First-principles data

PET-OMAD-S (machine-learned potential) run on tetragonal Sc3Ir2In (space group P4/mmm) finished: compression modulus = 104 GPa